Simulation summary

PET-OMat-S (machine-learned potential) run on LaPd2Ge2 in I4/mmm, (100) surface, 4.3 Å film finished: surface energy = 0.98 J/m2
CHGNet 0.3.0 (machine-learned potential) run on tantalum disilicide (TaSi2) in I4/mmm, (0 0 1) face, 8.2 Å film finished: surface energy = 0.65 J/m2
PBEsol run on ScAlN2 in P4/mmm, (1 1 0) face, 4.3 Å film finished: surface energy = 1.24 J/m2
PBEsol run on B2AsSb in R3m, (11-20) face, 8.9 Å film finished: surface energy = 1.37 J/m2
SevenNet-l3i5 (machine-learned potential) run on cobalt metal (Co) in Fm-3m, (1 1 0) face, 6.2 Å film finished: surface energy = 2.74 J/m2; vs experiment: Co (Fm-3m): mean surface energy = 2.282 J/m² (high temperature, near melting point)
PBEsol run on ZrTiGe2Si2 in C2, (1 0 0) face, 8.7 Å film finished: surface energy = 1.65 J/m2
revPBE+D3(BJ) run on ilmenite-type magnesium metastannate, (0001) face, 9.4 Å film (remark: doubtful: it includes the strain energy of another functional's geometry) finished: surface energy = 1.59 J/m2
PET-MAD-S 1.6 (machine-learned potential) run on rock-salt sodium fluoride in Fm-3m, (0 0 1) face, 4.5 Å film finished: surface energy = 0.40 J/m2
LDA run on GaAl2 in C2/m, (1 0 0) face, 7.0 Å film (remark: doubtful: it includes the strain energy of another functional's geometry) finished: surface energy = 0.79 J/m2
PBEsol run on NiAs-type aluminium arsenide in P63/mmc, (11-20) face, 7.5 Å film finished: surface energy = 0.62 J/m2
PBEsol run on RuIr in C2/m, (1 0 0) face, 8.8 Å film finished: surface energy = 2.83 J/m2
MACE-MPA-0 (machine-learned potential) run on wurtzite BeO in P63mc, (10-10) surface, 18.7 Å film finished: surface energy = 1.42 J/m2
PET-OMat-S (machine-learned potential) run on AuPdSn2 in P-3m1, (11-20) surface, 4.2 Å film finished: surface energy = 0.60 J/m2
SevenNet-l3i5 (machine-learned potential) run on ferroelectric lithium metatantalate, (11-20) face, 5.2 Å film finished: surface energy = 0.92 J/m2
PET-MAD-S 1.6 (machine-learned potential) run on Ni4GeSi in Pmn21, (1 0 0) face, 7.5 Å film finished: surface energy = 1.88 J/m2
PET-OMat-S (machine-learned potential) run on Nb2Cr2CN in P4mm, (1 1 0) face, 8.5 Å film finished: surface energy = 1.57 J/m2
PW91 run on C49 titanium disilicide in Cmcm, (0 0 1) face, 12.5 Å film (remark: doubtful: it includes the strain energy of another functional's geometry) finished: surface energy = 1.52 J/m2
PBE run on Pb3Cd2Te5 in C2/m, (1 0 0) face, 12.8 Å film (remark: doubtful: it includes the strain energy of another functional's geometry) finished: surface energy = 0.25 J/m2
PBE run on Cd2SeS in Pmn21, (1 0 0) face, 8.6 Å film finished: surface energy = 0.29 J/m2
PBEsol run on dirhodium trisulfide (Rh2S3) in R-3c, (0001) face, 10.6 Å film (remark: doubtful: it includes the strain energy of another functional's geometry) finished: surface energy = 1.22 J/m2
PBEsol run on WFeCo2P2 in Pmn21, (1 0 0) face, 7.2 Å film finished: surface energy = 2.65 J/m2
SCAN run on trilithium bismuthide (Li3Bi) in P63/mmc, (0001) face, 16.9 Å film (remark: doubtful: it includes the strain energy of another functional's geometry) finished: surface energy = 0.37 J/m2
PBEsol run on HfMoSi in Pnma, (0 0 1) face, 4.1 Å film finished: surface energy = 2.70 J/m2
MACE-MPA-0 (machine-learned potential) run on InCu3O2 in R-3m, (0001) surface, 9.7 Å film finished: surface energy = 0.10 J/m2